Simulation summary

With r2SCAN meta-GGA, we obtain for orthorhombic TaW₂ (space group Fmmm) an average interband dielectric loss factor ε″ over the 800–2500 nm band of 33. With r2SCAN meta-GGA, we obtain for Y2Pt5Ga (space group I4mm) an average interband dielectric loss factor ε″ over the 800–2500 nm band of 39. With r2SCAN meta-GGA, we obtain for hexagonal Ti₄In₃ (space group P6/mmm) an average interband dielectric loss factor ε″ over the 800–2500 nm band of 42. With r2SCAN meta-GGA, we obtain for tetragonal CuAg₂ (space group I4/mmm) an average interband dielectric loss factor ε″ over the 800–2500 nm band of 6.8.